DFT (LDA) run on MgCdZn6O8 in No. 8, ε_biax = +1% in the (001) plane finished: hole effective mass (harmonic mean over directions) = 0.497 mₑ
SevenNet-0 (machine-learned potential) run on CuZnF4 in No. 65 (remark: without LO-TO splitting) finished: highest-frequency Γ mode without LO–TO splitting = 439 cm-1